Simulation summary

amorphous ternary oxide containing indium and zinc in a mole ratio of 5 to 1, O atom (bonded to 3 In and 1 Zn; 3.90 Å from the defect) at an O vacancy holding two H (charge 0; as two H on metals; the missing O was bonded to 3 In; nearest metals In at 1.8 Å, In at 2.2 Å, In at 2.3 Å, In at 3.1 Å and In at 3.3 Å) by DFT-r2SCAN (remark: such values missed their lab check; a learned potential made the glass; includes a lasting rearrangement of the glass) => ¹⁷O quadrupolar coupling constant C_Q -4.14 MHz, electric-field-gradient (EFG) asymmetry η 0.60
amorphous InGaZnO4 with 6.9 OH/nm², band of the Zr-Cl stretch of Cl bonded to Zr (one mode per cell) at the reacting site after the step O-ZrCl3* + H2O → O-ZrCl2(OH)* + HCl (earlier: ZrCl4 binds at O-H and loses Cl as HCl), 1.2 nm² surface cell by rev-vdW-DF2 (remark: such values missed their lab check in r2SCAN+rVV10; one small patch, and a learned potential made the glass; other bonds also changed, which the equation doesn't show; the product may have lower forms) => ν̃_harm 390 cm⁻¹
amorphous In-Ga-Zn oxide (In:Ga:Zn = 1:3:6), O atom (neighbours Ga at 1.88 Å (which has 4 O), Zn at 1.97 Å (4 O), Zn at 2.04 Å (3 O), In at 2.13 Å (5 O); 2.62 Å from the defect) at an O vacancy holding one H (charge +1; as H on metal; the missing O was bonded to 1 Ga and 3 Zn; nearest metals Zn at 1.8 Å, Zn at 1.8 Å, Zn at 2.7 Å, Zn at 2.9 Å and Ga at 2.9 Å) by r2SCAN ΔSCF (remark: not checked against measurements; a learned potential made the glass; includes a lasting rearrangement of the glass; without the cell's charged background, about 0.2 eV higher per unit of positive charge) => O 1s XPS binding energy shift vs. the mean over O atoms in the defect-free film 0.85 eV
originally adsorbate-free NiSi(010) (space group setting Pnma, shortest cell edge b) after an uptake of 10.6 N atoms/nm², 1.13 nm² supercell by r2SCAN+rVV10 (remark: a rebuilt layer, which a real surface needn't reach; from a provisional projection; the starting surface has a lower form) => average Si-Ni back-bond ICOHP before surface modification (bonds that stay intact, surface Si that receives 3 added N) -1.62 eV, mean ICOHP of the intact Si–Ni back bonds after modification, for surface Si bonded to 3 added N -1.71 eV
reaction Ti(CH3)Cl3* → Ti(CH2)Cl3* + H* on Al-terminated γ-TiAl(110) precovered with 8.8 Cl per nm², supercell area of 1.37 nm² by rev-vdW-DF2 (remark: this method missed its lab check on clean surfaces' barriers; the layer has a lower arrangement that the search missed; the surface itself rearranges; counts from the reactant's rearranged layer; the search may have missed a lower arrangement of the layer; may include a further rebuilding of the surface; the layer is metastable; it binds differently on the clean surface) => transition-state destabilization relative to the clean surface, both energies referenced to the gas (positive = less stable) 1.82 eV
(2×2)-O/Ir(111), 0.25 ML in fcc hollow sites, gain peak (mostly the bend of CH bonded to two C and Ru; the highest in wavenumber of 3 such) in the infrared difference spectrum (after less before, reacting groups only, field normal to the surface, 20 cm-1 line width) of the step RuCp2 → C10H9Ru* + H* (RuCp2 dissociates at a C-H bond of a ring), 1.0 nm² surface cell by r2SCAN+rVV10 (remark: not checked against measurements; the product may have lower forms) => height-matched single-line IR intensity gained per simulation cell 2.4 km/mol
Nb in Im-3m, rhodium diffusion by exchange with a vacancy, on the Nb sublattice, in a pair with one Nb vacancy by DFT-r2SCAN => Bader charge on Rh at the saddle point -1.23 e, m_Rh at the TS 0 Bohr magnetons, saddle-point relaxation volume -11.8 Å3, minimum Rh-Nb distance at the transition state 2.75 Å
gas-phase protolysis MoH2(EtCp)2 + CH3OH → MoH2(CH3O)(EtCp) + EtCpH, EtCpH: 1-ethylcyclopentadiene by transition-state theory with Eckart tunneling on PW6B95-D3(BJ)//ωB97X-D3(BJ) (remark: the same calculation in ωB97M-V missed its lab check on rates; part of the path wasn't followed, so the barrier may be higher) => log₁₀ of the second-order rate constant (cm³ molecule⁻¹ s⁻¹) in the infinite-pressure limit at 100 °C -38.3, log₁₀ of the second-order rate constant (cm³ molecule⁻¹ s⁻¹) in the infinite-pressure limit at 200 °C -33.5, log₁₀ of the second-order rate constant (cm³ molecule⁻¹ s⁻¹) in the infinite-pressure limit at 300 °C -30.3, log₁₀ of the second-order rate constant (cm³ molecule⁻¹ s⁻¹) in the infinite-pressure limit at 400 °C -28.0
amorphous ternary oxide containing indium and gallium in a mole ratio of 1 to 5, H atom (neighbours Ga at 1.58 Å (which has 3 O); nearest O at 2.62 and 2.67 Å; H at 2.23 Å) at an O vacancy holding two H (charge 0; as two H on metals; the missing O was bonded to 3 Ga; nearest metals Ga at 1.9 Å, Ga at 2.0 Å, Ga at 2.1 Å, Ga at 3.7 Å and Ga at 3.9 Å) by LAK on r2SCAN geometries (remark: such values missed their lab check, which had only other elements; a learned potential made the glass) => ²H quadrupole coupling constant C_Q 0.074 MHz, electric-field-gradient (EFG) asymmetry η 0.13
Ge in Fd-3m, ordered alloy with Ga on 1 of 16 Ge sites, neutral Ge15Ga cell of symmetry F-43m, in shear on (111) along [11-2], other stresses relaxed by DFT-r2SCAN => Cauchy shear stress at 1.4% shear strain 0.48 GPa, Cauchy shear stress at 3.5% shear strain 1.23 GPa, Cauchy shear stress at 7% shear strain 2.35 GPa, Cauchy shear stress at 10.5% shear strain 3.44 GPa, Cauchy shear stress at 14% shear strain 4.39 GPa, Cauchy shear stress at 17.5% shear strain 5.21 GPa
aqueous oxidation of the Si-Si bond of SiH2(NH2)-SiH3 (a cluster model of silicon-rich nitride) by H2O2, 3 additional explicit water molecules, 1 M etchant, stepwise oxidation by ωB97M-V/C-PCM//B3LYP-D4 (remark: this method missed its lab check; no saddle was found, so a constrained structure stands in for it) => activation free energy from the separated reactants to the first transition state (Si–O bond formation) at 25 °C 59.0 kJ/mol
H adatom on Co/Si-terminated CoSi(100) with 4.3 PF3 per nm² preadsorbed, supercell area of 1.17 nm² by rev-vdW-DF2 (remark: this method missed its lab check on clean surfaces) => H2(g)-referenced formation energy -0.23 eV, coverage-induced change in adsorption energy from the clean surface (positive if weaker) 0.00 eV